DFT results

crystal & space group & system & method & remark & result \\
\hline
sinoite (disilicon dinitride oxide) & - & complex of a N-on-O antisite defect and B incorporated on the Si sublattice (N_O–B_Si), charge +1, spin 1/2, about C1 symmetry, nucleus: B with 3 N at 1.47 to 1.48 Å, part of the defect, 3.42 Å from the atom with the most spin & r2SCAN on HSE06 geometries & in a test radical the isotropic part was over 25% off the all-electron value & isotropic component of the boron-11 hyperfine interaction -0.04 MHz; A_dip(¹¹B) (A∥ = A_iso + 2A_dip) 0.52 MHz \\
c-boron nitride & - & complex of a N vacancy defect and Mg incorporated on the B sublattice (Vac_N–Mg_B), charge +1, spin 1/2, about C3v symmetry, nucleus: B with 4 N at 1.54 to 1.61 Å, 2.36 Å from the atom with the most spin, mean of 3 alike & DD-PBE0 on HSE06 geometries & - & isotropic component of the boron-11 hyperfine interaction 3.51 MHz; A_dip(¹¹B) (A∥ = A_iso + 2A_dip) 0.86 MHz; ¹¹B nuclear quadrupole coupling eQV_zz/h 0.80 MHz; net spin within the atom's Voronoi cell 0.006 electrons \\
tetragonal hafnium(IV) silicate & I4_1/amd & complex of B incorporated on the Si sublattice and B incorporated on the Si sublattice (B_Si–B_Si), charge -1, spin 1/2, about C1 symmetry, nucleus: B with 4 O at 1.50 to 1.51 Å, part of the defect, 3.53 Å from the atom with the most spin & PBEsol on HSE06 geometries & this charge is never the stable one & isotropic component of the boron-11 hyperfine interaction -2.07 MHz; A_dip(¹¹B) (A∥ = A_iso + 2A_dip) 0.39 MHz; ¹¹B nuclear quadrupole coupling eQV_zz/h -0.16 MHz; net spin within the atom's Voronoi cell -0.001 electrons \\
cubic magnesium monoxide & Fm-3m & complex of Na incorporated on the Mg sublattice and B incorporated on the Mg sublattice (Na_Mg–B_Mg), charge +1, spin 1/2, about C1 symmetry, nucleus: B with 3 O at 1.38 to 1.41 Å and 3 Mg at 2.41 to 2.45 Å, part of the defect, 2.96 Å from the atom with the most spin & PBEsol on HSE06 geometries & - & isotropic component of the boron-11 hyperfine interaction -0.08 MHz; A_dip(¹¹B) (A∥ = A_iso + 2A_dip) 0.54 MHz; ¹¹B nuclear quadrupole coupling eQV_zz/h 3.19 MHz; net spin within the atom's Voronoi cell 0.000 electrons \\
ZB gallium monoarsenide & - & complex of O incorporated on the As sublattice and B incorporated on the Ga sublattice (O_As–B_Ga), charge 0, spin 1/2, about C3v symmetry, nucleus: B with 3 As at 2.06 Å, part of the defect and with the most spin & r2SCAN on HSE06 geometries & this charge is never the stable one; in a test radical the isotropic part was over 25% off the all-electron value & isotropic component of the boron-11 hyperfine interaction 162 MHz; A_dip(¹¹B) (A∥ = A_iso + 2A_dip) 32.4 MHz \\